{"formula": "In2IBr", "sg": "Pmma", "xc": "hybrid DFT (HSE06)", "computed minimum direct band gap [eV]": 1.57}
{"formula": "CuPaCl₆", "sg": "#148", "xc": "DFT (PBEsol)", "ρ_calc [g/cm³]": 4.15}
{"formula": "Cs2KBiF6", "sg": "Fm-3m", "xc": "r2SCAN+rVV10", "ρ_calc [g/cm³]": 4.85, "cohesive energy per atom [eV per atom]": 3.93}
{"formula": "SrBiI", "sg": "#129", "xc": "r2SCAN+rVV10", "formation energy [eV per atom]": -1.36}
{"formula": "Cs₄Pb₄Cl₃F₉", "sg": "#99", "xc": "DFT (PBEsol)", "computed minimum direct band gap [eV]": 3.18}
{"formula": "V2OsSi2", "sg": "P4/mbm", "xc": "DFT (r2SCAN)", "formation energy [eV per atom]": -0.43}
{"formula": "ZrSn2O6", "sg": "Pnnm", "xc": "DFT (r2SCAN)", "optical dielectric constant": 4.25, "lowest zone-center optical phonon frequency [cm-1]": 82, "highest Γ-point phonon frequency including LO–TO splitting [cm-1]": 766}
{"formula": "MgPt4AlSi", "sg": "P4/mmm", "xc": "DFT (PBEsol)", "V/N [Å^3/atom]": 14.9}